Crystal	Symmetry	Functional	Result
Sc5Ni2In4	Pbam	r2SCAN	density of electronic states at ε_F 0.48 per eV per atom
Ti3Ta2C4	C2/m	r2SCAN	real part of the dielectric function at 633 nm 6.4; imaginary permittivity ε″ at 633 nm 21
kröhnkite (Na₂Cu(SO₄)₂·2H₂O)	-	r2SCAN	linear pressure coefficient of E_g -41.2 meV/GPa; theoretical V(dE_g/dV) 1.86 eV; theoretical a_V (lowest direct gap) 1.86 eV; d ln M/d ln V 0.10; bulk modulus B 45.1 GPa
Rh₄GaLiO₈	F-43m, no. 216	HSE06	theoretical direct gap E_g^dir 2.68 eV; theoretical band gap with SOC 2.66 eV
Cs3WH8	I-42m	r2SCAN	effective mass of electrons 2.10 m_0
NiCoTiGe	F-43m, no. 216	r2SCAN	unscreened Drude plasma frequency ħω_p 1.42 eV; lowest bulk plasmon energy 17.25 eV; solar-weighted absorptance of an optically thick sample 49 %; VLT (10 nm film) 27 %; avg. Im ε_inter for λ from 800 to 2500 nm 37
L10 iron palladium	-	r2SCAN	real part of the dielectric function at 633 nm -8.4; imaginary permittivity ε″ at 633 nm 22
La2RuPdC	P4/mmm	r2SCAN	imaginary part of the dielectric constant due to interband transitions at 3 eV 8.8; imaginary part of the dielectric constant due to interband transitions at 5 eV 6.9